Computed values

Heusler MnCo2Si, (001) biaxial strain, ε = +0.5% / PBEsol+SOC / density of states within about 0.2 eV of the Fermi level 0.302 states/eV per atom / largest spin moment on one atom 2.950 μB / largest orbital moment on one atom, in size 0.027 μB; vs expt.: unstrained MnCo2Si (L21, Fm-3m): ordered moment 3.6 μB (for Mn)